Task: estimate the optB86b-vdW result for HgPoS2 (space group R-3m, no. 166).
Answer: net spin moment 0.00 μ_B/atom

Task: estimate the DFT (PBEsol) result for Au18Mg16La6Ba7Te13 (space group P4/mmm, no. 123).
Answer: net spin moment 0.00 μ_B/atom

Task: estimate the r2SCAN meta-GGA result for Rb6MgTl6Sn6 (space group R-3).
Answer: net spin moment 0.00 μ_B/atom

Q: What does r2SCAN meta-GGA give for NbTaCdO6 (space group P3, no. 143)?
A: The net spin moment is 0.00 μ_B/atom.